* [Fe(C6H5O7)(OH)(H2O)2]− in water, octahedral, sextet, ligand bound by 1 alcohol O and 2 carboxyl O, protonated at carboxyl O; ligand, in any protonation state: citrate: B3LYP-D4/C-PCM with 12 explicit outer waters mean bond length from Fe to the ligand's alcohol O 1.961 Å, mean coordination bond length ⟨Fe–O(carboxyl)⟩ 2.080 Å, mean bond length ⟨Fe–OH⟩ 1.929 Å, average Fe–O distance to the coordinated water molecules 2.096 Å, H-bond count with outer waters (solute as donor) 5, total number of HBs accepted from the outer solvating waters 7